First-principles data

| compound | symmetry | method | result |
|---|---|---|---|
| GeInMg | P-62m | r²SCAN | plasma frequency 5.20 eV; Fermi velocity v_F (rms) 8.64 ×10⁵ m/s; electrical resistivity times electron MFP 16.6 ×10⁻¹⁶ Ω m²; plasma frequency along the direction where it is lowest 4.31 eV; largest principal plasma frequency 6.62 eV; resistivity scaling figure of merit ρλ for the best axis 10.6 ×10⁻¹⁶ Ω m² |
| CsTe3UZn | Cmcm | HSE | calculated minimum direct band gap 1.29 eV |
| Y5AgTe4 | I4/m | r2SCAN+rVV10 | V_zz(Ag) -9.10 ×10²¹ V/m²; Ag quadrupolar asymmetry parameter η_Q 0.00; V_zz(Te) -3.77 ×10²¹ V/m²; Te quadrupolar asymmetry parameter η_Q 0.97 |
| Zr4TiZn | P4/mmm | r²SCAN | elastic shear modulus 36.0 GPa; modulus of elasticity 96.0 GPa; ν 0.33; calculated density 6.32 g/cm^3; bulk modulus B 96.7 GPa; universal anisotropy 0.90 |